Calculated properties

[PET-MAD] orthorhombic SSnSr₃ in Pnma, No. 62, temperature: 1200: mean linear thermal expansion from 300 K to 1200 K in dynamics under a universal potential = 15.8 10⁻⁶/K, largest less least expansion among the cell's axes, from 300 K to 1200 K, in dynamics under a universal potential = 11.7 10⁻⁶/K